Crystal, Symmetry, Theory, Remark, Incompressibility [GPa]
Mg3STe2, Imm2, PBEsol, -, 42
Hf6Nb2VIn3, Cmmm, r²SCAN, doubtful, 116
In2Pd2Sc, "P-3m1, No. 164", PBEsol, -, 110
CuTeY2, "R3m, No. 160", PET-OMat-S (machine-learned potential), -, 58
CdMgSSe2Zn, "Cc, No. 9", PET-OMat-S+D3(BJ) (machine-learned potential), -, 56
Al2Cu2SeTe3, "C2, No. 5", PBEsol, -, 61
Ir2Mg3Si2Zn, "P3m1, No. 156", PBEsol, -, 126
AlCo2Ga, "P4/mmm, No. 123", PET-OMAD-S (machine-learned potential), -, 181
PbPd5, "C2/m, No. 12", PET-MAD-S 1.6 (machine-learned potential), -, 141
GeZr2, "I4/mcm, No. 140", LDA, -, 135
CrNTi, "P4/nmm, No. 129", PET-OMat-S (machine-learned potential), -, 237
Al3Fe2Pd, "P-3m1, No. 164", PBEsol, -, 187